- rhombohedral indium gallium zinc oxide (R3m, no. 160), Sb_Zn, modeled as ordered, net defect charge +2 e, total spin 1/2: DFT (r2SCAN) on-site force constant of Sb (softest direction) 23.2 eV/Å², on-site force constant of Sb (intermediate direction) 25.9 eV/Å², on-site force constant of Sb (stiffest direction) 25.9 eV/Å²